Q: What does RPBE give for the Ni-Sn compound Ni<sub>3</sub>Sn<sub>4</sub> (space group C2/m, no. 12) (Ni<sub>3</sub>Sn<sub>4</sub>-type, b < c < a, β = 105°, tensile σ along [100], all other σ<sub>ij</sub> = 0) (remark: the same calculation in r2SCAN missed its lab check)?
A: The ideal strength in tension (first peak of the true stress vs. strain curve) is 9.26 GPa.

Task: estimate the GGA-PBEsol result for NbAl3 (space group I4/mmm) (D022 structure, under a constant hydrostatic tension of 2 GPa, in tension along [001], other stresses relaxed, stress and strain counted from the hydrostatic state) (remark: not checked against measurements; in r2SCAN an instability sets in before the peak).
Answer: ideal strength in tension (first peak of the true stress vs. strain curve) 29.3 GPa and critical engineering strain ε<sub>c</sub> at peak tensile stress 25 %

Task: estimate the GGA-PBEsol result for Sn (space group I4<sub>1</sub>/amd, no. 141) (tI4 β-Sn-type structure, tension along [100] under uniaxial stress) (remark: the same calculation in r2SCAN missed its lab check; so low a stress is rough, and there may be a later peak; the functionals may not fail in the same way; the crystal gives way abruptly).
Answer: ideal strength in tension (first peak of the true stress vs. strain curve) 0.53 GPa

Task: estimate the RPBE result for the tungsten carbide WC (space group P-6m2, no. 187) (WC-type crystal, [0001] tensile test, cell otherwise free to relax) (remark: the same calculation in r2SCAN missed its lab check; in r2SCAN an instability sets in before the peak).
Answer: ideal strength in tension (first peak of the true stress vs. strain curve) 100.9 GPa

Q: What does RPBE give for ordered Cu-for-Mo substitution (1 per 16 Mo sites) in Mo (space group Im-3m, no. 229) (Mo<sub>15</sub>Cu cell in Pm-3m, no net charge, uniaxial-stress tension in [100], other stress components zero) (remark: not checked against measurements; earlier instabilities weren't tested)?
A: The ideal strength in tension (first peak of the true stress vs. strain curve) is 21.6 GPa, the critical engineering strain ε<sub>c</sub> at peak tensile stress is 12.5 % and the relative change in theoretical tensile strength σ<sub>th</sub> vs. the pure host is -21.0 %.

Q: What does r²SCAN give for ordered Ge-for-Ru substitution (1 per 16 Ru sites) in Ru (space group P6<sub>3</sub>/mmc, no. 194) (neutral Ru<sub>15</sub>Ge supercell, space group P-6m2, uniaxial tension along [0001], all other stress components relaxed) (remark: not checked against measurements; run without spin, though a magnetic state lies lower at the highest stress; earlier instabilities weren't tested; the pure host has one before its peak)?
A: The ideal strength in tension (first peak of the true stress vs. strain curve) is 33.5 GPa, the critical engineering strain ε<sub>c</sub> at peak tensile stress is 11.2 % and the relative change in theoretical tensile strength σ<sub>th</sub> vs. the pure host is -26.4 %.

Q: What does GGA-PBEsol give for ordered Ge-for-Cu substitution (1 per 16 Cu sites) in Cu (space group Fm-3m, no. 225) (neutral Cu<sub>15</sub>Ge cell of space group Im-3m, uniaxial tension along [110], other stress components relaxed) (remark: not checked against measurements; earlier instabilities weren't tested)?
A: The ideal strength in tension (first peak of the true stress vs. strain curve) is 5.04 GPa, the critical engineering strain ε<sub>c</sub> at peak tensile stress is 7.5 % and the relative change in theoretical tensile strength σ<sub>th</sub> vs. the pure host is -11.2 %.

Q: What does GGA-PBEsol give for ordered Mo-for-Ti substitution (1 per 8 Ti sites) in titanium nitride TiN (space group Fm-3m, no. 225) (neutral Ti7MoN8 cell of symmetry Fm-3m, in tension along [100], other stresses relaxed) (remark: not checked against measurements; earlier instabilities weren't tested; the pure host has one before its peak)?
A: The ideal strength in tension (first peak of the true stress vs. strain curve) is 35.3 GPa and the critical engineering strain ε<sub>c</sub> at peak tensile stress is 15 %.

Q: What does RPBE give for ordered Si-for-Ge substitution (1 per 16 Ge sites) in Ge (space group Fd-3m, no. 227) (neutral Ge<sub>15</sub>Si supercell, space group R3m, uniaxial tension along [111], all other stress components relaxed) (remark: not checked against measurements; earlier instabilities weren't tested)?
A: The ideal strength in tension (first peak of the true stress vs. strain curve) is 11.3 GPa, the critical engineering strain ε<sub>c</sub> at peak tensile stress is 17.5 % and the relative change in theoretical tensile strength σ<sub>th</sub> vs. the pure host is 3.7 %.

Task: estimate the r²SCAN result for the Σ9 (221) symmetric tilt boundary about [1-10] in fcc Al, with Cd on an Al site (coverage of 1 Cd per 0.48 nm² of grain boundary, strained in tension perpendicular to the boundary at 0 K without Poisson contraction, 80-site bicrystal supercell with a smallest lateral dimension of 5.6 Å and boundaries separated by 14 Å) (remark: not checked against measurements; usually a few % past an instability).
Answer: highest normal stress reached in ideal tensile deformation 9.7 GPa

Q: What does HSE06 on r²SCAN geometries give for ordered Sn-for-Al substitution (1 per 8 Al sites) in aluminum nitride AlN (space group P6<sub>3</sub>mc, no. 186) (wurtzite, neutral Al<sub>7</sub>SnN<sub>8</sub> cell (Cm), pulled along [0001] with lateral and shear stresses relaxed to zero) (remark: not checked against measurements; the cell distorts with no load, and only one orientation of that was followed; earlier instabilities weren't tested)?
A: The theoretical tensile strength (estimated at the strain of the r2SCAN stress peak) is 29.6 GPa.

Q: What does GGA-PBEsol give for the Σ3 (112)[1-10] STGB in IrAl (CsCl structure) (tension normal to the boundary at 0 K, lateral lattice fixed, 40-site bicrystal, minimum width 4.2 Å, boundary spacing 12 Å, 450 eV cutoff) (remark: not checked against measurements; usually a few % past an instability)?
A: The highest normal stress reached in ideal tensile deformation is 29.9 GPa.

Task: estimate the GGA-PBEsol result for Mo5Si3 (space group I4/mcm) (W5Si3-type structure, in tension along [100], other stresses relaxed) (remark: the same calculation in r2SCAN missed its lab check).
Answer: ideal strength in tension (first peak of the true stress vs. strain curve) 26.0 GPa

Task: estimate the RPBE result for the gallium oxide Ga<sub>2</sub>O<sub>3</sub> (space group R-3c, no. 167) (corundum prototype, [10-10] tensile test, uniaxial stress state) (remark: the same calculation in r2SCAN missed its lab check).
Answer: ideal strength in tension (first peak of the true stress vs. strain curve) 11.3 GPa

Q: What does r²SCAN give for the calcium oxide CaO (space group Fm-3m, no. 225) (under [110] uniaxial tensile stress) (remark: this method missed its lab check; in r2SCAN an instability sets in before the peak)?
A: The ideal strength in tension (first peak of the true stress vs. strain curve) is 25.2 GPa and the ideal strength normalized by Young's modulus is 0.128.

Q: What does RPBE give for Co (space group Fm-3m, no. 225) (under [100] uniaxial tensile stress) (remark: the same calculation in PBEsol missed its lab check; in PBEsol an instability sets in before the peak)?
A: The ideal strength in tension (first peak of the true stress vs. strain curve) is 32.6 GPa.

Q: What does HSE06 on r²SCAN+rVV10 geometries give for BN (space group P6<sub>3</sub>/mmc, no. 194) (layered hexagonal, tensile strain along [2-1-10], remaining stress components relaxed to zero) (remark: the same calculation in r2SCAN+rVV10 missed its lab check; in r2SCAN+rVV10 an instability sets in before the peak)?
A: The ideal strength in tension, estimated at the strain where the r2SCAN+rVV10 stress peaks is 124.4 GPa.

Q: What does GGA-PBEsol give for the aluminum arsenide AlAs (space group F-43m, no. 216) ([111] tensile test at a constant confining pressure of 4 GPa, other stresses relaxed, stress and strain measured from the hydrostatically compressed state) (remark: not checked against measurements)?
A: The ideal strength in tension (first peak of the true stress vs. strain curve) is 19.3 GPa and the critical engineering strain ε<sub>c</sub> at peak tensile stress is 20 %.

Q: What does r²SCAN give for BaF2 (space group Fm-3m) (fluorite-type structure, in tension along [111], other stresses relaxed) (remark: this method missed its lab check)?
A: The ideal strength in tension (first peak of the true stress vs. strain curve) is 6.16 GPa and the ideal strength normalized by Young's modulus is 0.089.

Task: estimate the r²SCAN result for the zirconium nitride ZrN (space group Fm-3m, no. 225) ([100] tensile test at a constant confining pressure of 8 GPa, other stresses relaxed, stress and strain measured from the hydrostatically compressed state) (remark: not checked against measurements; in r2SCAN an instability sets in before the peak).
Answer: ideal strength in tension (first peak of the true stress vs. strain curve) 36.2 GPa and critical engineering strain ε<sub>c</sub> at peak tensile stress 13.4 %

Task: estimate the r²SCAN+rVV10 result for the tungsten selenide WSe<sub>2</sub> (space group P6<sub>3</sub>/mmc, no. 194) (2H, tensile loading ∥ [10-10], uniaxial stress state) (remark: this method missed its lab check).
Answer: ideal strength in tension (first peak of the true stress vs. strain curve) 24.2 GPa and ideal strength normalized by Young's modulus 0.126